{"formula": "CsEuBrCl2", "sg": "P4/mbm", "xc": "r2SCAN+rVV10", "formation energy [eV per atom]": -2.50}
{"formula": "SrZn2AsN", "sg": "Cmcm", "xc": "r2SCAN", "elastic constant (C44) [GPa]": 33.7, "elastic constant (C55) [GPa]": 47.9, "elastic constant (C66) [GPa]": 17.7}
{"formula": "Sr₂Ta₂O₇", "sg": "Cmc2₁", "xc": "r2SCAN", "electron density of states mass [m_e]": 1.1, "effective density of conduction states at 300 K [per cm³]": 2.7e+19, "distance to the next conduction band [eV]": 0.22, "hole mass [m_e]": 2.9, "hole density of states mass [m_e]": 6.0, "effective density of valence states at 300 K [per cm³]": 3.7e+20}
{"formula": "YRuRhGa₂", "sg": "I4̄m2", "xc": "r2SCAN", "elastic constant (C11) [GPa]": 201, "elastic constant (C12) [GPa]": 91.3, "elastic constant (C13) [GPa]": 98.2, "elastic constant (C33) [GPa]": 176, "elastic constant (C44) [GPa]": 18.3, "elastic constant (C66) [GPa]": 69.8}
{"formula": "Hf₄CoAg", "sg": "P4/mmm", "xc": "r2SCAN", "plasma frequency [eV]": 3.17, "rms Fermi velocity [×10⁵ m/s]": 3.70, "resistivity times mean free path [×10⁻¹⁶ Ω m²]": 20.9, "lowest plasma frequency [eV]": 1.58, "highest plasma frequency [eV]": 3.72, "resistivity times mean free path along best axis [×10⁻¹⁶ Ω m²]": 14.9}
{"formula": "Ba₁₂Sb₅P₂", "sg": "C2/m", "xc": "r2SCAN+rVV10", "states at the Fermi level [per eV per atom]": 0.17}
{"formula": "Y₄SnSeS₂", "sg": "P2/m", "xc": "r2SCAN", "reflectance (450 nm) [%]": 35, "reflectance (550 nm) [%]": 34, "reflectance (633 nm) [%]": 35, "reflectance (650 nm) [%]": 35}
{"formula": "Sr₂Cu₅F₁₄", "sg": "C2/c", "xc": "r2SCAN", "shear modulus [GPa]": 12.3, "Young's modulus [GPa]": 34.9, "Poisson ratio": 0.41, "density [g/cm³]": 4.86, "hydrostatic bulk modulus [GPa]": 65.6, "universal anisotropy index": 27}
{"formula": "YMgRhIn₃", "sg": "Pmma", "xc": "r2SCAN", "nearest neighbours (Mg–Rh) [Å]": 2.58, "nearest neighbours (Rh–In) [Å]": 2.78, "nearest neighbours (Y–Rh) [Å]": 2.88}
{"formula": "PbCuAs₂O₇", "sg": "P2₁/c", "xc": "r2SCAN", "energy above hull [meV/atom]": 0.0, "cohesive energy [eV/atom]": 4.23, "density [g/cm³]": 5.77, "formation energy with spin-orbit coupling [eV/atom]": -1.256}
{"formula": "PdZrF₆", "sg": "R3̄", "xc": "r2SCAN", "volume [Å³ per atom]": 15.4}
{"formula": "HfNiAl", "sg": "P-62m", "xc": "r2SCAN", "shear modulus [GPa]": 84.3, "Young's modulus [GPa]": 215, "Poisson ratio": 0.27, "density [g/cm³]": 9.48, "hydrostatic bulk modulus [GPa]": 158, "universal anisotropy index": 1.1}
{"formula": "YScNi₂Bi₂", "sg": "Pm", "xc": "r2SCAN", "formation energy [eV per atom]": -0.72}
{"formula": "SrYIrO₆", "sg": "P3̄1c", "xc": "r2SCAN", "log moment slope with log volume": 0.01, "hydrostatic bulk modulus [GPa]": 71.5}
{"formula": "Tl₂Te₃", "sg": "C2/c", "xc": "r2SCAN+rVV10", "electron density of states mass [m_e]": 0.45, "effective density of conduction states at 300 K [per cm³]": 7.6e+18, "distance to the next conduction band [eV]": 0.53, "hole mass [m_e]": 0.37, "hole density of states mass [m_e]": 2.3, "effective density of valence states at 300 K [per cm³]": 9e+19}
{"formula": "BaZn₂Sn₂", "sg": "I4/mmm", "xc": "r2SCAN", "unscreened plasma energy of free electrons [eV]": 5.09, "least unscreened plasma energy over polarisations [eV]": 2.38, "lowest plasmon [eV]": 11.19, "plasmonic quality −ε1/ε2 at 633 nm": 0.11, "sunlight absorbed by an opaque piece [%]": 37, "daylight through a 10 nm film [%]": 22}
{"formula": "Ti5Fe4Pt", "sg": "P4/mmm", "xc": "r2SCAN", "unscreened plasma energy of free electrons [eV]": 4.62, "least unscreened plasma energy over polarisations [eV]": 3.82, "lowest plasmon [eV]": 14.60, "sunlight absorbed by an opaque piece [%]": 42, "daylight through a 10 nm film [%]": 27, "width of hyperbolic range [eV]": 0.00}
{"formula": "TiP2S8", "sg": "P-4n2", "xc": "r2SCAN + SOC", "r2SCAN gap with the coupling [eV]": 1.17}
{"formula": "Ag2ZnGeS4", "sg": "Pmn21", "xc": "r2SCAN", "electron mass (along a) [m_e]": 0.19, "electron mass (along c) [m_e]": 0.21, "electron mass (along b) [m_e]": 0.22}
{"formula": "SrPdPt₂Ga₂", "sg": "P3̄m1", "xc": "r2SCAN", "plasma frequency [eV]": 5.72, "rms Fermi velocity [×10⁵ m/s]": 7.76, "resistivity times mean free path [×10⁻¹⁶ Ω m²]": 12.4, "lowest plasma frequency [eV]": 3.98, "highest plasma frequency [eV]": 6.42, "resistivity times mean free path along best axis [×10⁻¹⁶ Ω m²]": 10.2}
{"formula": "RbSrCoH₆", "sg": "F4̄3m", "xc": "r2SCAN", "mean Bader basin volume (Rb) [Å³]": 23.3, "mean Bader basin volume (Sr) [Å³]": 20.4, "mean Bader basin volume (Co) [Å³]": 11.1, "mean Bader basin volume (H) [Å³]": 10.0}
{"formula": "FrNaPo", "sg": "P4/nmm", "xc": "r2SCAN+rVV10", "distance to the next valence band [eV]": 0.00}
{"formula": "Zr4C2SeS", "sg": "P-6m2", "xc": "r2SCAN", "nearest neighbours (Zr–C) [Å]": 2.33, "nearest neighbours (Zr–S) [Å]": 2.70, "nearest neighbours (Zr–Se) [Å]": 2.79}
{"formula": "V₅Mn₄Rh", "sg": "P4/mmm", "xc": "r2SCAN", "remark": "may be wrong, to judge by measurements", "Curie temperature [K]": 2590, "mean field temperature [K]": 3650, "Curie Weiss temperature [K]": -6040, "magnon bandwidth [meV]": 913}